DFT-r2SCAN predicts that an In atom (neighbours O at 2.10, 2.15, 2.21 and 2.58 Å; nearest metal Ga at 2.98 Å; 3.49 Å from the defect) with the most spin in its sphere at an O vacancy holding one H (charge 0; as H on metal; the missing O was bonded to 3 Ga and 1 Zn; nearest metals Ga at 1.7 Å, Ga at 1.9 Å, Ga at 2.5 Å, Zn at 2.7 Å and Ga at 3.6 Å) in amorphous In-Ga-Zn oxide (In:Ga:Zn = 1:4:1) (remark: not checked against measurements; a learned potential made the glass; it may ionize in a larger cell; this method's Ga and In couplings were 30 to 70% too small in two measured radicals; the isotropic part lacks core polarization; this form is never the stable one in HSE06) has an isotropic ¹¹⁵In hyperfine coupling of 6254 MHz, a principal ¹¹⁵In hyperfine value (smallest in size) of 6188 MHz, a principal ¹¹⁵In hyperfine value (middle in size) of 6195 MHz and a principal ¹¹⁵In hyperfine value (largest in size) of 6378 MHz.
DFT-r2SCAN gives the metal with the most spin at an O vacancy holding one H (charge 0; with one electron trapped on metals) in am-InGaZnO4 (remark: not checked against measurements; a learned potential made the glass; this method's Ga and In couplings were 30 to 70% too small in two measured radicals; the isotropic part lacks core polarization; such forms are almost never the stable ones; most sites may ionize in a larger cell; some sites aren't minima in HSE06; some sites ionize in HSE06; some sites have a separate and much higher structure than the next lower charge's) an isotropic ¹¹⁵In hyperfine coupling (mean over 21 sites where that is In) of 4369 MHz, an isotropic ¹¹⁵In hyperfine coupling (lowest of 21 sites where that is In) of 1331 MHz, an isotropic ¹¹⁵In hyperfine coupling (highest of 21 sites where that is In) of 7693 MHz, a scatter (1σ) of the isotropic ¹¹⁵In hyperfine coupling (over 21 sites where that is In) of 1820 MHz, an isotropic ¹¹⁵In hyperfine coupling (mean over the 3 sites where it's bonded to 3 O and 1 H) of 4615 MHz and an isotropic ¹¹⁵In hyperfine coupling (mean over the 10 sites where it's bonded to 4 O) of 4658 MHz.
HSE06 on r2SCAN geometries predicts that an In atom (neighbours O at 2.02, 2.05, 2.09 and 2.18 Å; nearest metal Ga at 3.10 Å; 2.2 Å from the defect) at an O vacancy with one H 3.1 Å away (charge 0; as H on metal; the missing O was bonded to 1 In and 2 Ga; the metals nearest to the vacant site are Ga at 1.9 Å, Ga at 2.2 Å, In at 2.2 Å, Ga at 2.6 Å and Ga at 3.5 Å) in amorphous In-Ga-O with In:Ga = 1:1 (remark: not checked against measurements; a learned potential made the glass; it may ionize in a larger cell; this method's Ga and In couplings were 30 to 70% too small in two measured radicals; the isotropic part lacks core polarization; this form is never the stable one in HSE06) has an isotropic ¹¹⁵In hyperfine coupling of 554 MHz, a principal ¹¹⁵In hyperfine value (smallest in size) of 531 MHz, a principal ¹¹⁵In hyperfine value (middle in size) of 532 MHz and a principal ¹¹⁵In hyperfine value (largest in size) of 599 MHz.
LAK on r2SCAN geometries predicts that an In atom (neighbours O at 2.13, 2.13, 2.15, 2.15, 2.24 and 2.44 Å; nearest metal Zn at 3.02 Å; 4.35 Å from the defect) at an O vacancy holding one H (charge 0; as H on metal; the missing O was bonded to 1 In, 1 Ga and 1 Zn; nearest metals Ga at 1.9 Å, Zn at 2.0 Å, In at 2.1 Å, In at 3.2 Å and In at 3.2 Å) in amorphous In-Ga-Zn oxide (In:Ga:Zn = 2:3:1) (remark: not checked against measurements; a learned potential made the glass; it may ionize in a larger cell; the isotropic part lacks core polarization; this form is never the stable one in HSE06) has an isotropic ¹¹⁵In hyperfine coupling of 152 MHz, a principal ¹¹⁵In hyperfine value (smallest in size) of 151 MHz, a principal ¹¹⁵In hyperfine value (middle in size) of 152 MHz and a principal ¹¹⁵In hyperfine value (largest in size) of 153 MHz.
DFT-r2SCAN gives an In atom (neighbours O at 2.07, 2.13, 2.16, 2.17 and 2.22 Å; nearest metal Ga at 2.97 Å; 5.39 Å from the defect) at an O vacancy with one H 3.9 Å away (charge 0; as H on metal; the missing O was bonded to 2 Ga and 1 Zn; the metals nearest to the vacant site are Zn at 1.4 Å, Ga at 1.9 Å, Ga at 2.3 Å, Zn at 3.1 Å and Zn at 3.7 Å) in amorphous In-Ga-Zn oxide (In:Ga:Zn = 1:3:2) (remark: not checked against measurements; a learned potential made the glass; this method's Ga and In couplings were 30 to 70% too small in two measured radicals; the isotropic part lacks core polarization; this form is never the stable one in HSE06) an isotropic ¹¹⁵In hyperfine coupling of 36.8 MHz, a principal ¹¹⁵In hyperfine value (smallest in size) of 34.6 MHz, a principal ¹¹⁵In hyperfine value (middle in size) of 34.7 MHz and a principal ¹¹⁵In hyperfine value (largest in size) of 41.2 MHz.
LAK on r2SCAN geometries predicts that an In atom (neighbours O at 1.99, 2.20, 2.21 and 2.59 Å; H at 2.07 Å; nearest metal Ga at 3.02 Å; 1.75 Å from the defect) with the most spin in its sphere at an O vacancy holding one H (charge 0; as H on metal; the missing O was bonded to 2 In and 2 Ga; nearest metals In at 1.8 Å, Ga at 2.1 Å, In at 2.5 Å, Ga at 2.9 Å and In at 3.0 Å) in amorphous In-Ga-O with In:Ga = 2:1 (remark: not checked against measurements; a learned potential made the glass; it may ionize in a larger cell; the isotropic part lacks core polarization; this form is never the stable one in HSE06) has an isotropic ¹¹⁵In hyperfine coupling of 3169 MHz, a principal ¹¹⁵In hyperfine value (smallest in size) of 3085 MHz, a principal ¹¹⁵In hyperfine value (middle in size) of 3088 MHz and a principal ¹¹⁵In hyperfine value (largest in size) of 3333 MHz.
LAK on r2SCAN geometries predicts that an In atom (neighbours O at 2.13, 2.13, 2.15, 2.19 and 2.20 Å; nearest metal Zn at 2.96 Å; 5.37 Å from the defect) at an O vacancy with one H 2.0 Å away (charge 0; as H on metal; the missing O was bonded to 4 Zn; the metals nearest to the vacant site are Zn at 1.9 Å, Zn at 1.9 Å, Zn at 2.3 Å, Zn at 2.4 Å and Zn at 3.4 Å) in amorphous In-Zn-O with In:Zn = 1:5 (remark: not checked against measurements; a learned potential made the glass; it may ionize in a larger cell; the isotropic part lacks core polarization; this form is never the stable one in HSE06) has an isotropic ¹¹⁵In hyperfine coupling of 48.9 MHz, a principal ¹¹⁵In hyperfine value (smallest in size) of 47.9 MHz, a principal ¹¹⁵In hyperfine value (middle in size) of 48.0 MHz and a principal ¹¹⁵In hyperfine value (largest in size) of 51.0 MHz.
HSE06 on r2SCAN geometries gives an In atom (neighbours O at 2.07, 2.09, 2.11, 2.20 and 2.23 Å; nearest metal In at 3.21 Å; 5.32 Å from the defect) at an O vacancy holding one H (charge 0; as H on metal; the missing O was bonded to 2 In and 2 Zn; nearest metals Zn at 2.0 Å, In at 2.1 Å, In at 2.1 Å, Zn at 3.2 Å and Zn at 3.5 Å) in amorphous mixed oxide of indium, gallium and zinc in the atomic proportions 5:1:3 (remark: not checked against measurements; a learned potential made the glass; it may ionize in a larger cell; this method's Ga and In couplings were 30 to 70% too small in two measured radicals; the isotropic part lacks core polarization; this form is never the stable one in HSE06) an isotropic ¹¹⁵In hyperfine coupling of 84.8 MHz, a principal ¹¹⁵In hyperfine value (smallest in size) of 82.2 MHz, a principal ¹¹⁵In hyperfine value (middle in size) of 82.4 MHz and a principal ¹¹⁵In hyperfine value (largest in size) of 89.8 MHz.